Simulation summary

r²SCAN+U run on lead manganite (PbMnO3) (space group P63mc, hexagonal) finished: volumetric mass density = 7.45 g cm⁻³
r²SCAN+U run on calcium titanium trioxide (CaTiO3) (space group R-3c, rhombohedral) finished: volumetric mass density = 4.02 g cm⁻³, energy relative to the most stable decomposition products = 15 meV per atom; vs observed: CaTiO3 (orthorhombic perovskite, Pnma): density 4.03 g/cm³ (from X-ray cell)